Si, B on a lattice site neighboring interstitial Ni (B$_\text{Si}$–Ni$_\text{i}$), net magnetization 1 μB (q = 0), 0 μB (q = -1)
functional: HSE06 hybrid DFT
remark: such barriers missed their lab check, and real ones can be far lower
Marcus barrier for hole capture in charge state -1: 0.28 eV

Ru (P6$_3$/mmc, #194), atomic carbon adsorbed on the (0001) surface, dense-packed B step with triangular microfacets, non-reconstructed (01$\bar{1}$9) vicinal with an A-B-A-B step sequence and 10.5 Å mean step spacing, hcp-site C* at the step, bound to 1 Ru_edge and 2 Ru_terrace, one every 8.1 Å of step
functional: DFT (PBEsol)
vertical position with respect to the bulk-terminated step edge (positive upward): 0.97 Å
Δx from the unrelaxed step edge (+x towards the lower terrace): -1.53 Å
closest C-Ru contact: 1.89 Å

H_i in a-In-Ga-Zn-O (In:Ga:Zn = 1:4:1), sample-averaged, E$_F$ = CBM, ½H$_2$ reference
functional: HISS
remark: a learned potential made the glass; not checked against measurements
E$_f$ at the most stable site (q = +1): -0.43 eV
lowest formation energy over sites at charge -1, considering only hydride configurations at -1: -0.16 eV

aqueous cleavage of the Si-O bond of Si(OH)2F-OSiH3 (a cluster model of SiO2) by water (helped by NH4⁺), 3 extra explicit H2O, [etchant] = 1 M, associative pathway
functional: LC-ωPBE-D3(BJ)/SMD//B3LYP-D4
remark: this method missed its lab check
Gibbs energy of activation at 25 °C taken as the largest increase from the reactants or any preceding minimum: 59.8 kJ/mol
log10 of the reaction rate per bond in 1/s from the Eyring equation at 25 °C with 1 M etchant: 2.3

clean (100) surface of TiN, SiH2I2 adsorbed on a full inhibitor layer of aniline (bound by aniline → C6H6N* + ½ H2; 4.5 per nm²), 1.78 nm² periodic slab model
functional: optB88-vdW//r2SCAN+rVV10
remark: not checked against measurements
molecular adsorption energy (negative if bound): -0.46 eV

Ga1 P1, missing P atom (V$_\text{P}$), charge 0, spin 1/2, about Cs symmetry, nucleus: Ga with 4 P at 2.36 to 2.37 Å, 3.92 Å from the atom with the most spin, mean of 2 alike
functional: HSE06 hybrid DFT
remark: this charge is never the stable one; the isotropic part lacks core polarization
gallium-69 contact hyperfine constant: 59.3 MHz
b(⁶⁹Ga) (axial hf term, A∥ = a + 2b): 3.52 MHz

vacancy-compensated Sc-doped Pca2₁ HfO$_2$, Sc on 6.25% of cation sites and vacancies on 1.56% of O sites, (001) epitaxial film, -2% biaxial strain, alloy modeled by one Hf$_{30}$Sc$_2$O$_{63}$ SQS
functional: r2SCAN+rVV10
average effective coordination number of Sc: 6.3
mean bond length around Sc: 2.117 Å
average effective coordination number of Hf: 6.7
mean bond length around Hf: 2.112 Å
average effective coordination number of O: 3.4
mean bond length around O: 2.111 Å

HfF$_4$(100), reaction Hf* + F* + Htfac(g) → Hf(tfac)* + HF(g) (tfac = trifluoroacetylacetonate) at a top Hf atom (originally bonded to 6 F), in-plane supercell area: 1.52 nm2
functional: ωB97M-V//r2SCAN+rVV10
remark: not checked against measurements
reaction energy of ligand uptake: -1.10 eV